{"compound": "Mg2Zn4S3Se3", "space_group": "Cm", "system": "neutral S-on-Se antisite (next to 4 Zn), 48-atom cell, from the pure elements", "method": "GGA-PBEsol", "formation energy [eV]": -0.26}